At the Boltzmann equation in r²SCAN, with S's mass set to 128 level, orthorhombic NaGd4S5 (space group Immm) (temperature: 300, mass of: S, mass: 128.0) shows a mean phonon Γ/ω at 300 K (r2SCAN BTE, atomic mass of one species altered) of 1.22 %, a relative coherence contribution to the lattice thermal conductivity at 300 K (BTE, r2SCAN, one element's mass changed) of 1.20 %, a four-phonon scattering fraction for heat-carrying modes at 300 K from the Boltzmann transport equation with r2SCAN and an altered atomic mass for one element of 9.9 % and a phonon mean free path at 50% cumulative lattice thermal conductivity at 300 K (BTE, r2SCAN, one element's mass changed) of 74.3 nm.